compound, symmetry, system, functional, WF [eV]
Ga3Ir3PtZn, P4mm, (110) face, r2SCAN, 5.06
Ge2InSc2, P4/mbm, (110) face, r2SCAN, 3.78
D019 MgCd3, P63/mmc, (10-10) surface, r2SCAN+rVV10, 4.12
Dy2Ga9Ir3, Cmcm, (110) face, RPBE, 4.30